First-principles data

boundary diffusion of B along the commensurate (coincidence) Rh(111)/3C-SiC(111) interface, Si termination, near-coincidence 4:3 cell, rotated through 30°, SiC layer under 0.7% and 0.7% in-plane strain
functional: RPBE
remark: the same calculation in r2SCAN missed its lab check; an idealized interface
substitutional B energy relative to the most stable B site there: 1.13 eV
excess energy of B on an interstitial site over the most favorable B configuration there: 0.00 eV

B diffusion along the coincidence interface of Rh(111) with N-terminated TiN(111), matched at 16:13 surface cells, rotated by 13.9°, TiN strained by -0.4% and -0.4%
functional: RPBE
remark: the same calculation in r2SCAN missed its lab check; an idealized interface
substitutional B energy relative to the most stable B site there: 0.31 eV
excess energy of B on an interstitial site over the most favorable B configuration there: 0.00 eV

B diffusion along the coincidence interface of Mo(110) with Si-terminated 3C-SiC(111), matched at 6:5 surface cells, rotated by 19.5°, SiC strained by 2.3% and 0.2%
functional: PBEsol
remark: the same calculation in r2SCAN missed its lab check; an idealized interface
substitutional B energy relative to the most stable B site there: 0.56 eV

B diffusion along the Σ11 (113)[1-10] symmetric tilt grain boundary in fcc Cu
functional: RPBE
remark: the same calculation in r2SCAN missed its lab check
substitutional B energy relative to the most stable B site there: 0.99 eV
excess energy of B on an interstitial site over the most favorable B configuration there: 0.00 eV